Simulation summary

1. α-MoSi2 in I4/mmm, #139, -1.5% (110) biaxial strain: GGA-PBE density of states within about 0.2 eV of the Fermi level 0.081 states/eV per atom, energy relative to the unstrained cell 10.75 meV/atom, mean in-plane stress, positive in tension -8.640 GPa
2. Pd3PtGe2Si2 in Pm, #6: r²SCAN density of states within about 0.2 eV of the Fermi level 0.242 states/eV per atom
3. CoFe in Pm-3m, #221, -1% strain applied along the [111] axis: LDA density of states within about 0.2 eV of the Fermi level 0.837 states/eV per atom, spin polarisation near the Fermi level -68.48 %, largest spin moment on one atom 2.558 μB, energy relative to the unstrained cell 1.504 meV/atom, uniaxial stress, positive in tension -4.088 GPa; vs observed: unstrained CoFe (Pm-3m): ordered moment = 2.9 μB (for Fe)
4. RuAg in R-3m, #166: GGA-PBE (remark: doubtful) density of states within about 0.2 eV of the Fermi level 1.198 states/eV per atom
5. CaPb5SnGeO2 in Amm2: optB88-vdW density of states within about 0.2 eV of the Fermi level 0.300 states/eV per atom
6. cubic VN, in the VO lattice: GGA-PBE density of states within about 0.2 eV of the Fermi level 0.931 states/eV per atom, mean Fermi velocity 4.045 10⁵ m/s, largest spin moment on one atom 0.000 μB
7. Fe4PtPdNi2 in Pmm2: GGA-PBEsol density of states within about 0.2 eV of the Fermi level 0.768 states/eV per atom, spin polarisation near the Fermi level -47.72 %, largest spin moment on one atom 2.819 μB
8. Hf2NbCr2N5 in R3m: GGA-PBE density of states within about 0.2 eV of the Fermi level 0.316 states/eV per atom, spin polarisation near the Fermi level -4.51 %, largest spin moment on one atom 2.189 μB
9. CoAg in P-6m2, #187: GGA-PBEsol density of states within about 0.2 eV of the Fermi level 1.176 states/eV per atom, mean Fermi velocity 2.961 10⁵ m/s, spin polarisation near the Fermi level -74.89 %, largest spin moment on one atom 1.874 μB
10. BaCaNb2O6 in Amm2: r²SCAN+rVV10 (remark: doubtful) density of states within about 0.2 eV of the Fermi level 0.248 states/eV per atom
11. delta-Ni2Al3 in P-3m1, #164: GGA-PBEsol density of states within about 0.2 eV of the Fermi level 0.284 states/eV per atom
12. Au5Sn in R32, #155, uniaxial strain ∥ [1-100]: -4.5%, transverse dimensions constant: GGA-PBE density of states within about 0.2 eV of the Fermi level 0.258 states/eV per atom, energy relative to the unstrained cell 20.20 meV/atom, uniaxial stress, positive in tension -8.452 GPa
13. ReSSe in R3m, #160: revTPSS density of states within about 0.2 eV of the Fermi level 0.673 states/eV per atom, mean Fermi velocity 3.611 10⁵ m/s
14. cubic Laves phase YFe2, -1.5% (111) biaxial strain: GGA-PBE density of states within about 0.2 eV of the Fermi level 1.025 states/eV per atom, spin polarisation near the Fermi level -3.76 %, largest spin moment on one atom 1.895 μB, energy relative to the unstrained cell 3.856 meV/atom, mean in-plane stress, positive in tension -2.711 GPa; vs observed: unstrained YFe2 (cubic, Fd-3m): ordered moment = 1.77 μB (for Fe, from net magnetization and neutron Y moment)
15. TaNbP2 in P4/mmm: GGA-PBE (remark: doubtful) density of states within about 0.2 eV of the Fermi level 0.707 states/eV per atom, mean Fermi velocity 6.129 10⁵ m/s
16. AlNbO2Se2 in Cmmm, #65: GGA-PBE density of states within about 0.2 eV of the Fermi level 0.402 states/eV per atom
17. CaMn2S3 in P-3m1, #164: LDA density of states within about 0.2 eV of the Fermi level 0.629 states/eV per atom, spin polarisation near the Fermi level 36.39 %, largest spin moment on one atom 4.059 μB
18. Ti4VCN4 in Immm, #71: LAK density of states within about 0.2 eV of the Fermi level 0.456 states/eV per atom
19. ZrAlN2 in P-3m1, #164: optB86b-vdW density of states within about 0.2 eV of the Fermi level 0.250 states/eV per atom
20. HgSbS2 in P3m1, on the lattice of HgSbSe2: GGA-PBE (remark: doubtful) density of states within about 0.2 eV of the Fermi level 0.748 states/eV per atom, mean Fermi velocity 1.930 10⁵ m/s
21. PbBi2RuO6 in Pmm2, #25, at p = 4 GPa: GGA-PBEsol density of states within about 0.2 eV of the Fermi level 0.312 states/eV per atom
22. NaMoS3 in Pm-3m, #221, at p = 6 GPa: LDA density of states within about 0.2 eV of the Fermi level 0.521 states/eV per atom
23. delta2-MoN, [11-20]–[0001] shear strain: +6.75%: SCAN density of states within about 0.2 eV of the Fermi level 0.459 states/eV per atom, mean Fermi velocity 6.877 10⁵ m/s
24. HgTe in P6_422, #181: GGA-PBE (remark: doubtful) density of states within about 0.2 eV of the Fermi level 0.051 states/eV per atom
25. ZnZr2NiIn in Cmmm, #65, at p = 2.5 GPa: r²SCAN density of states within about 0.2 eV of the Fermi level 0.536 states/eV per atom
26. Rh in Fm-3m: AM05 density of states within about 0.2 eV of the Fermi level 1.277 states/eV per atom, mean Fermi velocity 6.212 10⁵ m/s
27. fluorite-type PtSn2 in Fm-3m: PBE+SOC density of states within about 0.2 eV of the Fermi level 0.382 states/eV per atom, mean Fermi velocity 8.213 10⁵ m/s
28. Pt6GaPb in P4/mmm, #123, +1.5% (100) biaxial strain: WC density of states within about 0.2 eV of the Fermi level 0.518 states/eV per atom
29. TaNbCN in R3m, +6.75% shear strain between [1-100] and [0001]: r²SCAN density of states within about 0.2 eV of the Fermi level 0.275 states/eV per atom, mean Fermi velocity 7.930 10⁵ m/s, energy relative to the unstrained cell 30.48 meV/atom, shear stress 13.23 GPa
30. CsCl-type MgAu: LDA (VWN) density of states within about 0.2 eV of the Fermi level 0.281 states/eV per atom, mean Fermi velocity 13.01 10⁵ m/s, Drude plasma energy (mean over directions) 8.716 eV, resistivity times mean free path, ρλ (mean over directions) 8.862 10⁻¹⁶ Ω m²
31. cubic Laves phase ScIr2: revPBE density of states within about 0.2 eV of the Fermi level 0.665 states/eV per atom
32. hexagonal close-packed Zn, +2% strain applied along the [0001] axis: GGA-PBE density of states within about 0.2 eV of the Fermi level 0.189 states/eV per atom